DFT results

scalar-relativistic r²SCAN predicts that a pair of neutral Ar and Cr atoms in vacuum (lowest-energy state found, ratio of the interatomic potential to the unscreened nuclear repulsion) (remark: not checked against measurements) has a screening function (1.1 Å apart) of 0.00913, a screening function (1.2 Å apart) of 0.00678, a screening function (1.3 Å apart) of 0.00504, a screening function (1.4 Å apart) of 0.00372, a screening function (1.5 Å apart) of 0.00274 and a screening function (1.6 Å apart) of 0.00202.
scalar-relativistic r²SCAN gives a pair of neutral N and Zn atoms in vacuum (lowest-energy state found, ratio of the interatomic potential to the unscreened nuclear repulsion) (remark: not checked against measurements) a screening function (0.125 Å apart) of 0.416, a screening function (0.15 Å apart) of 0.360, a screening function (0.2 Å apart) of 0.272, a screening function (0.25 Å apart) of 0.211, a screening function (0.3 Å apart) of 0.169 and a screening function (0.35 Å apart) of 0.139.
scalar-relativistic r²SCAN gives a pair of neutral B and In atoms in vacuum (lowest-energy state found, ratio of the interatomic potential to the unscreened nuclear repulsion) (remark: not checked against measurements) a screening function (0.9 Å apart) of 0.0175, a screening function (1 Å apart) of 0.0126, a screening function (1.1 Å apart) of 0.00905, a screening function (1.2 Å apart) of 0.00647, a screening function (1.3 Å apart) of 0.00450 and a screening function (1.4 Å apart) of 0.00297.
scalar-relativistic r²SCAN gives a pair of neutral Rb and Os atoms in vacuum (lowest-energy state found, ratio of the interatomic potential to the unscreened nuclear repulsion) (remark: not checked against measurements; lacks spin-orbit coupling, which matters here) a screening function (1.1 Å apart) of 0.00390, a screening function (1.2 Å apart) of 0.00271, a screening function (1.3 Å apart) of 0.00188, a screening function (1.4 Å apart) of 0.00130, a screening function (1.5 Å apart) of 0.000890 and a screening function (1.6 Å apart) of 0.000591.
scalar-relativistic r²SCAN gives a pair of neutral He and Mg atoms in vacuum (lowest-energy state found, ratio of the interatomic potential to the unscreened nuclear repulsion) (remark: not checked against measurements) a screening function (0.25 Å apart) of 0.286, a screening function (0.3 Å apart) of 0.237, a screening function (0.35 Å apart) of 0.203, a screening function (0.4 Å apart) of 0.178, a screening function (0.45 Å apart) of 0.159 and a screening function (0.5 Å apart) of 0.142.
scalar-relativistic r²SCAN predicts that a pair of neutral Fe and Rh atoms in vacuum (lowest-energy state found, ratio of the interatomic potential to the unscreened nuclear repulsion) (remark: not checked against measurements) has a screening function (1.2 Å apart) of 0.00263, a screening function (1.3 Å apart) of 0.00164, a screening function (1.4 Å apart) of 0.000992, a screening function (1.5 Å apart) of 0.000514, a screening function (1.6 Å apart) of 0.000199 and a screening function (1.8 Å apart) of -0.000187.
scalar-relativistic r²SCAN gives a system of two uncharged Ba atoms in free space (lowest-energy state found, ratio of the interatomic potential to the unscreened nuclear repulsion) (remark: not checked against measurements) a screening function (2.4 Å apart) of 0.000143, a screening function (2.6 Å apart) of 5.87e-05, a screening function (2.8 Å apart) of 1.29e-05, a screening function (3 Å apart) of -1.36e-05 and a screening function (3.25 Å apart) of -3.3e-05.
scalar-relativistic r²SCAN gives a pair of neutral P and Pb atoms in vacuum (lowest-energy state found, ratio of the interatomic potential to the unscreened nuclear repulsion) (remark: not checked against measurements) a screening function (0.3 Å apart) of 0.124, a screening function (0.35 Å apart) of 0.0975, a screening function (0.4 Å apart) of 0.0778, a screening function (0.45 Å apart) of 0.0624, a screening function (0.5 Å apart) of 0.0506 and a screening function (0.6 Å apart) of 0.0345.
scalar-relativistic r²SCAN predicts that a pair of neutral H and Ag atoms in vacuum (lowest-energy state found, ratio of the interatomic potential to the unscreened nuclear repulsion) (remark: not checked against measurements) has a screening function (0.6 Å apart) of 0.0500, a screening function (0.7 Å apart) of 0.0320, a screening function (0.8 Å apart) of 0.0202, a screening function (0.9 Å apart) of 0.0120, a screening function (1 Å apart) of 0.00624 and a screening function (1.1 Å apart) of 0.00211.
scalar-relativistic r²SCAN gives a pair of neutral K and Zr atoms in vacuum (lowest-energy state found, ratio of the interatomic potential to the unscreened nuclear repulsion) (remark: not checked against measurements) a screening function (0.6 Å apart) of 0.0440, a screening function (0.7 Å apart) of 0.0319, a screening function (0.8 Å apart) of 0.0233 and a screening function (0.9 Å apart) of 0.0168.
scalar-relativistic r²SCAN predicts that a pair of neutral Mg and Rb atoms in vacuum (lowest-energy state found, ratio of the interatomic potential to the unscreened nuclear repulsion) (remark: not checked against measurements) has a screening function (0.2 Å apart) of 0.265, a screening function (0.25 Å apart) of 0.207, a screening function (0.3 Å apart) of 0.162, a screening function (0.35 Å apart) of 0.129, a screening function (0.4 Å apart) of 0.105 and a screening function (0.45 Å apart) of 0.0871.
scalar-relativistic r²SCAN predicts that an isolated pair of neutral Mg and Re atoms (lowest electronic state found, the interaction energy over the bare nuclei's repulsion) (remark: not checked against measurements; lacks spin-orbit coupling, which matters here) has a screening function (1.5 Å apart) of 0.00165, a screening function (1.6 Å apart) of 0.00120, a screening function (1.8 Å apart) of 0.000618, a screening function (2 Å apart) of 0.000311, a screening function (2.2 Å apart) of 9.62e-05 and a screening function (2.4 Å apart) of -1.81e-05.